DFT results

1. Pb3Se2S in Pnma: r²SCAN+rVV10 net moment 0.0 μB/atom
2. Zn2SeS in P-4m2: hybrid DFT (HSE06) net moment 0.0 μB/atom
3. ZnSF2 in R3: DFT (r2SCAN) net moment 0.0 μB/atom
4. matlockite-type bismuth(III) oxyiodide: r²SCAN+D4 net moment 0.0 μB/atom